Computed values

optB88-vdW//rev-vdW-DF2 gives the reaction Ru(dmpd)2* → Ru(CH3C(CH)CHC(CH2)CH3)(dmpd)* + H* on Ru(10-15) (dmpd: 2,4-dimethylpentadienyl) (remark: the same calculation in rev-vdW-DF2 missed its lab check) an activation barrier relative to the adsorbed reactant of 0.06 eV and an energy of the activated complex relative to the reactant in the gas phase of -4.37 eV.